formula & symmetry & system & method & electronic density of states near the Fermi level (within about 0.4 eV) [states/eV per atom] \\
\hline
TiAl3-type Pd$_{3}$In & - & Ti$_\text{In}$, 1 out of 8 & rMS-RPBEl & 0.567 \\
TaSiC2 & P-4m2 & Zr substituting for Ta, 1 in 8 & LAK & 0.222 \\
Ca4MgZn3 & I4/mmm & - & DFT (PBEsol) & 0.744 \\
TaPdCu$_{4}$ & F$\bar{4}$3m, #216 & neutral Pd$_\text{Ta}$, 24 atoms/cell & r2SCAN meta-GGA & 0.445 \\